{"compound": "Hf3NbAl8", "space_group": "R3m", "system": "neutral Al vacancy (site 2 of 4), 48-atom cell, from the pure elements", "method": "HSE", "remark": "doubtful: it includes the strain energy of another functional's geometry", "defect formation enthalpy ΔHf [eV]": 0.85}
{"compound": "BaCuSn3", "space_group": "I4mm", "method": "MACE-MPA-0 (machine-learned potential)", "VRH shear modulus G [GPa]": 16.54, "Hill Young's modulus EH [GPa]": 44.46, "elastic tensor component C11 [GPa]": 60.31, "elastic tensor component C12 [GPa]": 40.91, "elastic tensor component C13 [GPa]": 38.95, "elastic tensor component C33 [GPa]": 69.24}
{"compound": "HfNbV2C4", "space_group": "R3m", "system": "substitutional Mn impurity at the vanadium site (Mn(V)) (site 1 of 4), doped with 25% manganese", "method": "r²SCAN", "electronic density of states near the Fermi level (within about 0.4 eV) [states/eV per atom]": 0.372, "spin polarization near the Fermi level [%]": -9.68, "max. atomic spin moment ms [μB]": 2.552}
{"compound": "PtPd3Te4Se4", "space_group": "Cm", "method": "DFT-LDA", "remark": "doubtful: it includes the strain energy of another functional's geometry", "formation energy referenced to the C2/m phases of PtPd3Te8 and PtPd3Se8 [meV atom⁻¹]": -2.396}